Calculated properties

When a neutral As vacancy in BaCuAsS4 (space group I-4) (28-atom cell, from the pure elements) is calculated with SCAN+rVV10 (remark: doubtful: it includes the strain energy of another functional's geometry), the E_form is 2.70 eV.
When V_Ni× (9-fold site) in Al1 Ni1 Sc1 (space group P31m) (27-atom cell, from the pure elements) is calculated with r2SCAN meta-GGA, the E_form is 1.48 eV.
When V_In× in Au1 In1 (space group P21/m) (24-atom cell, Au-rich) is calculated with MACE-MPA-0 (machine-learned potential), the E_form is 0.49 eV.
When Pt_Sb× in Pt5 Sb1 Sr1 (space group P-1) (42-atom cell, from the pure elements) is calculated with r²SCAN+SOC (remark: doubtful: it includes the strain energy of another functional's geometry), the E_form is 2.05 eV.
We ran HSE06 hybrid DFT on V_Te× in Pd9 Te2 Ti1 (space group P4/mmm) (24-atom cell, from the pure elements) (remark: doubtful: it includes the strain energy of another functional's geometry) and found that its E_form is 2.03 eV.
We ran DFT (PBEsol) on N_i× in N1 Sc2 Sn1 (space group P63/mmc) (32-atom cell, from the pure elements) and found that its E_form is 0.05 eV.
We ran PET-OMat-S (machine-learned potential) on V_Ag× (next to 4 Ag, 2 Mo and 6 W) in Ag1 Ir1 Mo1 W1 (space group Pmm2) (32-atom cell, from the pure elements) and found that its E_form is 1.43 eV.
When Sc_Au× (8-fold site) in Au3 In1 Sc4 (space group R-3m) (32-atom cell, from the pure elements) is calculated with PET-OMat-S (machine-learned potential), the E_form is 2.21 eV.
We ran SevenNet-l3i5 (machine-learned potential) on V_Rb× in Au2 K3 Rb1 Sb2 (space group Pm) (32-atom cell, from the pure elements) and found that its E_form is 0.73 eV.
We ran DFT (PBEsol) on Sn_Mg× (14-fold site) in Ag2 Mg4 Pd1 Sn1 (space group R-3m) (32-atom cell, from the pure elements) and found that its E_form is 0.46 eV.
We ran r2SCAN meta-GGA on V_Zr× (site 3 of 3) in Cu3 Zr5 (space group P4/mmm) (32-atom cell, Cu-rich) and found that its E_form is 2.87 eV.
We ran r²SCAN+D3(BJ) on a neutral O vacancy in FrInO2 (space group I-42d) (32-atom cell, from the pure elements) (remark: doubtful: it includes the strain energy of another functional's geometry) and found that its E_form is 3.27 eV.
When a neutral Al vacancy in Ta2Ir2AlSb (space group Fdd2) (24-atom cell, from the pure elements) is calculated with TPSS (remark: doubtful: it includes the strain energy of another functional's geometry), the E_form is 4.98 eV.
We ran HSE06 hybrid DFT on a neutral Ti vacancy (site 4 of 4) in ZrTi4VN6 (space group P1) (36-atom cell, from the pure elements) (remark: doubtful: it includes the strain energy of another functional's geometry) and found that its E_form is 2.26 eV.
We ran DFT (PBEsol) on V_Sn× (10-fold site) in In8 Sn3 Sr3 (space group C2/m) (28-atom cell, from the pure elements) and found that its E_form is 0.22 eV.
When V_In× (next to 2 N) in In6 N1 P1 Sb4 (space group Pmm2) (24-atom cell, from the pure elements) is calculated with DFT-LDA (remark: doubtful: it includes the strain energy of another functional's geometry), the E_form is 2.42 eV.
We ran r2SCAN meta-GGA on Cu_i× in Ag6 Nb1 S8 Ta1 (space group P-4m2) (32-atom cell, from the pure elements) and found that its E_form is 1.23 eV.
When a neutral Cu-on-Mg antisite in Mg2Cu5Ga4 (space group Fmmm) (33-atom cell, from the pure elements) is calculated with SevenNet-0 (machine-learned potential), the E_form is 0.58 eV.
When B_i× in C1 In1 Zr2 (space group R-3m) (52-atom cell, from the pure elements) is calculated with DFT-LDA (remark: doubtful: it includes the strain energy of another functional's geometry), the E_form is 1.05 eV.
We ran r2SCAN meta-GGA on a neutral O vacancy (site 1 of 4) in CdSnGe2O7 (space group Imma) (44-atom cell, from the pure elements) and found that its E_form is 3.77 eV.
When V_Al× (next to 4 Sb) in Al4 As1 Ga2 Sb5 (space group C2) (36-atom cell, from the pure elements) is calculated with r²SCAN+D3(BJ)-ATM (remark: doubtful: it includes the strain energy of another functional's geometry), the E_form is 2.89 eV.
We ran SevenNet-0 (machine-learned potential) on a neutral In interstitial in Ag12CuIn3 (space group P4/mmm) (32-atom cell, from the pure elements) and found that its E_form is 2.56 eV.
When Li_i× in As2 Ga5 P1 Sb2 (space group P1) (30-atom cell, from the pure elements) is calculated with DFT-LDA (remark: doubtful: it includes the strain energy of another functional's geometry), the E_form is -0.39 eV.
We ran MS-B86bl on C_i× in Ru1 V15 (space group Pm-3m) (32-atom cell, Ru-rich) (remark: doubtful: it includes the strain energy of another functional's geometry) and found that its E_form is -0.66 eV.
We ran HSE06 hybrid DFT on a neutral C interstitial in Sc8Te (space group P-62m) (27-atom cell, Te-rich) (remark: doubtful: it includes the strain energy of another functional's geometry) and found that its E_form is -1.56 eV.
We ran HSE06+D3(BJ) on a neutral Se vacancy (site 3 of 3) in Zr2Se3Te (space group C2/m) (36-atom cell, from the pure elements) (remark: doubtful: it includes the strain energy of another functional's geometry) and found that its E_form is 3.77 eV.
When V_Sr× in Sr1 Y3 Zn4 (space group P4/mmm) (32-atom cell, from the pure elements) is calculated with PET-OMAD-S (machine-learned potential), the E_form is 1.74 eV.
When Ge_Sn× in Ge6 Si1 Sn1 (space group Amm2) (32-atom cell, from the pure elements) is calculated with LAK, the E_form is -0.29 eV.
We ran PET-OMat-S (machine-learned potential) on V_Au× in Au1 Sb1 Sn1 (space group P3m1) (27-atom cell, from the pure elements) (remark: doubtful: the cell, or its vacuum, may be too small for this result) and found that its E_form is 0.78 eV.
When Ar_i× in Ca1 Cu2 Sr2 (space group P4/mbm) (30-atom cell, from the pure elements) is calculated with DFT (PBEsol), the E_form is 2.62 eV.
We ran DFT (PBEsol) on a neutral Cu vacancy in Cu2ZnGaTe4 (space group I-42m) (32-atom cell, from the pure elements) and found that its E_form is 0.81 eV.
When V_Te× in Cd3 Mg1 Te4 (space group I-42m) (32-atom cell, from the pure elements) is calculated with DFT (PBEsol), the E_form is 2.74 eV.